BiNbSbSe₆ (space group P2₁/m, no. 11) by r2SCAN+rVV10 => volume 28.7 Å³ per atom
CsBiMoSe5 (space group P1) by DFT-r2SCAN => volume 35.5 Å³ per atom